Calculated properties

Zr4GaSi3 in Cm / DFT (r2SCAN) / density ρ 5.98 g/cm3 / decomposition energy (negative if stable) -4 meV per atom / cohesive energy Ec 5.89 eV per atom / DOS(EF) 0.38 per eV per atom